First-principles data

Task: estimate the DFT (PBEsol) result for MgRh6GeAs3 (P-6m2).
Answer: resistivity ρ at 300 K 60.4 uOhm cm

Q: What does r2SCAN meta-GGA give for tetragonal CdAg3 (I4/mmm)?
A: The resistivity ρ at 300 K is 2.9 uOhm cm.